Simulation summary

compound; space group; case; theory; remark; result
2H-GeSi; -; ε_biax = +1.2% in the (0001) plane; GFN1-xTB (tight binding); -; calculated smallest valence-to-conduction band gap at the same k-point 0.781 eV
AuKNa2O2; Pnnm; -; N12; without LO-TO splitting; highest optical phonon frequency at Γ 585 1/cm
CF2LuSc; C2/m; -; r²SCAN+SOC; doubtful; hole eff. mass (directional harmonic avg.) 0.882 m_e
2H-Se2Ta; P63/mmc; [1-100]–[0001] shear strain: +2.25%; r²SCAN+D3(BJ); without LO-TO splitting; highest optical phonon frequency at Γ 267 1/cm
F5N2P; P1; -; r²SCAN+D3(BJ); doubtful; calculated smallest valence-to-conduction band gap at the same k-point 8.369 eV
AgTa3; Cmmm; -; TM; -; "DOS within ~0.2 eV of EF 0.837 states/eV per atom; mean magnitude of the group velocity on the Fermi surface 3.833 10⁵ m/s"
inverse perovskite InNTi3; -; ε_biax = -2% in the (001) plane; LDA; without LO-TO splitting; highest optical phonon frequency at Γ 676 1/cm
As3Ga3InP; R3m; uniaxially strained by +3% along [1-100]; PBEsol; -; "energy difference ΔE with respect to the unstrained lattice 6.408 meV/atom; uniaxial normal stress (compression negative) 2.947 GPa"
AlB2N3; I-4m2; ε_biax = +0.5% in the (001) plane; r2SCAN; -; (001) out-of-plane strain -0.277 %
L12 NiAu3; Pm-3m; -; LDA; -; calculated band gap 0.00 eV
As3GaIn4P2; Imm2; -; LDA; -; average volume per atom 25.4 Å^3/atom
BGa3P4; P-4m2; ε_biax = +2.25% in the (001) plane; LDA; -; minimum optical phonon frequency ω_min at the Γ point (imaginary modes negative) 87.32 1/cm
scheelite GeO4Zr; -; -; OFR2; -; calculated band gap 4.02 eV
1T-Se2V; -; [1-100]–[11-20] shear strain: +4.5%; LDA; -; "DOS within ~0.2 eV of EF 0.753 states/eV per atom; mean magnitude of the group velocity on the Fermi surface 3.260 10⁵ m/s; largest single-site spin moment (m_max) 0.000 μB; degree of spin polarisation around EF 0.78 %"
Ag2Br3Cl2Cs3; I4/mmm; -; r2SCAN; -; calculated band gap 2.71 eV
AgCaSi3; I4mm; -; r²SCAN+SOC; -; ΔHf -0.14 eV/atom